Calculated properties

Formula, Space group, Case, Functional, Result
Ba4P2O, "Cmce, no. 64", "Ba 3d XPS peak, reference: barium, in space group 229", r²SCAN, E_B referred to the valence-band maximum (VBM) 779.51 eV; core-level shift -0.99 eV; initial-state contribution to the core-level shift -1.98 eV; final-state relaxation component of ΔBE 1.00 eV
alpha-quartz GeO2, P3121, Ge 3d5/2 core level, HSE06, E_B referred to the valence-band maximum (VBM) 28.02 eV